Simulation summary

crystal, system, theory, remark, result
"Ge(111) capped by a monolayer of H, one on each topmost Ge", "etch step (*Ge)GeI3 → *GeI + GeI2(g) (GeI2 leaving; once the site has reacted with 2 HI), 1.25 nm² cell", HSE06-D3(BJ)//r2SCAN+rVV10, r2SCAN+rVV10 missed its lab check on desorption, reaction energy to the separated products 1.09 eV; desorption energy of the gaseous reaction product 0.87 eV
AlCl3* → AlCl2* + Cl* on Al-terminated RuAl(100) with 5.6 Cl nm⁻² preadsorbed, 1.07 nm² cell, harmonic transition-state theory on RPBE//rev-vdW-DF2, "the saddle has no imaginary mode on a rigid slab; the search may have missed a lower arrangement of the layer; any barrier to entering the layer is left out; may be too fast, as any rise to the separated fragments isn't counted", "log10 of the reactive sticking coefficient at 300 °C, neglecting site blocking by the layer -6.3"
hydroxylated (0001) slab of wurtzite ZnO (bridging OH: 5.6 nm⁻²), "surface O atom (bonded to H and Zn, and to Si of the adsorbate; donating an H bond to O; 0.6 Å above the adsorbate-free surface's top heavy atom) beside intact adsorbed Si2H6, coverage 0.92 per nm²", PBEsol ΔSCF on r2SCAN+rVV10 geometries, "its lab check passed, but had no case like this; the slab has an unscreened polarization field; the slab's own field lowers the top's lines by roughly 0.2 eV against the substrate's; at best metastable, as a reacted form is lower; a bond of the surface opens", "O 1s core ionization energy (relative to the vacuum level of the surface with no adsorbate, calibrated using one experimental peak) 534.77 eV; O 1s chemical shift referenced to the substrate's own O 1s line 1.25 eV"
amorphous indium gallium oxide with an atomic In:Ga ratio of 1:2, "O atom (bonded to 1 In and 2 Ga; 3.85 Å from the defect) at interstitial H (charge -1; as a hydroxyl; nearest metals Ga at 2.4 Å, In at 2.6 Å, Ga at 2.7 Å, Ga at 2.8 Å and Ga at 3.1 Å)", HSE06 on r2SCAN geometries, "such values missed their lab check; a learned potential made the glass; metals trap two of the electrons, and in HSE06 such forms are almost never as stable as charge +1; includes a lasting rearrangement of the glass", ¹⁷O quadrupolar coupling constant C_Q 5.41 MHz
"amorphous mixed oxide of indium, gallium and zinc in the atomic proportions 3:2:1", "O atom (bonded to 2 In, 1 Ga and 1 Zn at 1.91 to 2.37 Å), defect-free, quenched sample 7", HSE06 on r2SCAN geometries, such values missed their lab check; a learned potential made the glass, ¹⁷O quadrupolar coupling constant C_Q -3.17 MHz
gas-phase dissociative ionization e⁻ + CrO2Et2 → Cr(O)Et2⁺ (rearranged) + O + 2 e⁻, -, PBE0-D3(BJ)//ωB97X-D3(BJ), not checked against measurements; the double hybrid and the other functionals disagree, "E_th (thermochemical, 0 K) 12.12 eV"
diamond (carbon), "substitutional Au dopant, net spin 2 μB at charge -1 and 1 μB at charge -2", hybrid DFT (HSE06), such energies were too low in their lab check, "vertical optical emission energy, conduction band to defect, charge -1 before capture 0.56 eV; vertical photoionisation energy for electron release from charge state -2 0.85 eV; vertical emission energy for radiative capture of a hole by the defect in charge state -2 4.45 eV; vertical optical transition energy for hole ionization at q = -1 4.74 eV"
"amorphous mixed oxide of indium, gallium and zinc in the atomic proportions 2:3:1", "O atom (bonded to 3 Ga at 1.84 to 1.97 Å), defect-free, quenched sample 4", HSE06 on r2SCAN geometries, such values missed their lab check; a learned potential made the glass, ¹⁷O quadrupolar coupling constant C_Q 5.46 MHz